Calculated properties

| Compound | System | Theory | Remark | Infrared intensity (per cell, field normal to the surface) [km/mol] |
|---|---|---|---|---|
| a-SiO2 (4.1 OH/nm²) | band of the bend of CH bonded to two C and Hf (mixed with the C-C stretch of CH bonded to two C and Hf; the 4th highest in wavenumber of 6 such; 2 modes per cell) at the reacting site after the step O-H* + O-Hf(C5H5)(NMe2)2* → (O)2Hf(C5H5)(NMe2)* + HNMe2 (earlier: HfCp(NMe2)3 binds at O-H and loses NMe2 as HNMe2), 1.5 nm² cell | r2SCAN+rVV10 | not checked against measurements; one small patch, and a learned potential made the glass; the product may have lower forms | 33 |